When the complex formed by Ca incorporated on the Hf sublattice and Ti incorporated on the Hf sublattice in monoclinic hafnium oxide (space group P2$_1$/c, No. 14) (charge -1, spin 1/2, about C1 symmetry, nucleus: O with 1 Ti at 1.87 Å, 1 Hf at 2.12 Å and 1 Ca at 2.53 Å, 2.16 Å from the atom with the most spin) is calculated with DD-PBE0 on HSE06 geometries (remark: this charge is never the stable one), the isotropic ¹⁷O hyperfine constant A$_{iso}$ is -48.2 MHz, the ¹⁷O dipolar hyperfine coupling T (A∥ = a$_{iso}$ + 2T) is -64.0 MHz, the ¹⁷O quadrupolar coupling constant C$_Q$ is -6.16 MHz and the Voronoi spin population of the atom is 0.400 electrons.
When Na on Al's site in α-Al2O3 (space group R-3c) (charge 0, spin 1, about C1 symmetry, nucleus: O with 4 Al at 1.87 to 2.04 Å, 2.17 Å from the atom with the most spin) is calculated with PBEsol on HSE06 geometries, the isotropic ¹⁷O hyperfine constant A$_{iso}$ is -17.6 MHz, the ¹⁷O dipolar hyperfine coupling T (A∥ = a$_{iso}$ + 2T) is -21.8 MHz, the ¹⁷O quadrupolar coupling constant C$_Q$ is -4.42 MHz and the Voronoi spin population of the atom is 0.271 electrons.